DFT results

W5Si3 in I4/mcm, -0.8% biaxial strain in the (110) plane; r2SCAN; lattice parameter along the a axis: 9.613 angstrom; lattice parameter c: 4.895 angstrom; mass density: 14.74 g/cm^3; mean nearest-neighbor separation: 2.502 angstrom; minimum first-shell coordination distance d_min of W: 2.447 angstrom; d_max from W to its first coordination shell: 3.230 angstrom; vs experiment: unstrained W5Si3 (W5Si3 type, I4/mcm): a = 9.605, c = 4.964 Å; unstrained W5Si3 (tetragonal, I4/mcm): density = 14.86 g/cm³
wolframite indium tantalate in P2/c, monoclinic, -1% (010) biaxial strain; CHGNet 0.3.0+D3(BJ) (machine-learned potential); elastic strain energy: 1.601 meV atom⁻¹; average in-plane stress (σ_xx + σ_yy)/2 (tensile > 0): -2.215 GPa
La₃Al₄Ge₂ in C2/m, monoclinic; PBEsol; K_0: 74 GPa
Zr₂V₆SiGe₃ in C2, monoclinic; MACE-MPA-0 (machine-learned potential); E_form: -0.30 eV per atom
ScTi₃Bi₂P₂ in P3m1, trigonal; PBEsol (remark: without LO-TO splitting); ω_max(Γ): 419 cm-1
Ca3LuNP2 in Immm; r2SCAN; G_H: 54.17 GPa; VRH Young's modulus: 131.0 GPa; Poisson's ratio ν_H in the Hill approximation: 0.209; polycrystalline longitudinal elastic wave velocity v_l: 6.024 km s⁻¹; transverse acoustic velocity v_T in polycrystalline form: 3.653 km s⁻¹
high-pressure clinoenstatite (magnesium metasilicate) in C2/c, monoclinic, +2% (100) biaxial strain; revTPSS (remark: doubtful); threshold energy for strong absorption (10 per micrometer): 6.445 eV
lutetium(III) telluride in R3̄m, rhombohedral; MACE-MPA-0+D3(BJ) (machine-learned potential); volume per atom: 34.1 Å3/atom
ScMnC2 in P4/nmm; HSE06 (remark: doubtful); K_0: 111 GPa
KNaPuCl₆ in Cm, monoclinic, +1% (001) biaxial strain; BEEF-vdW; maximum spin magnetic moment on a single atom: 4.329 μB
NbAu₂Zn in Fm3̄m, cubic, same cell size and shape as NbRh₂Zn; WC; DOS within ~0.2 eV of E_F: 0.535 states/eV per atom; ⟨v_F⟩: 4.900 10⁵ m/s
Ca₄GeTeSe₄ in I4/m, tetragonal; PBEsol; volume per atom: 25.8 Å3/atom